Computed values

crystal & space group & method & remark & ω_max(Γ) [cm⁻¹] \\
\hline
BeCdZn₂Se₄ & R3m, rhombohedral & MACE-MPA-0 (machine-learned potential) & without LO-TO splitting & 518 \\